r2SCAN run on face-centered cubic rhodium metal, (111) slab, Rh-terminated, with Rh beneath finished: outward relaxation of surface Rh atoms relative to the slab center = -0.06 Å
r2SCAN run on scandium(III) selenide (space group No. 12), (101̄) slab, Sc₂Se₃-terminated, with Sc₂Se₃ beneath, from the bulk band edges finished: ionization potential = 5.45 eV
r2SCAN run on HfO2, B migration by the interstitial mechanism, polar orthorhombic, charge +3 (remark: this method missed its lab check) finished: energy barrier to migration along [0 0 1] = 0.71 eV
HSE06 run on Ca₄GeN₄ (space group No. 14), Ge vacancy (V_Ge) finished: E(1-/2-) - E_VBM = 2.34 eV, E_CBM - E(1-/2-) = 0.12 eV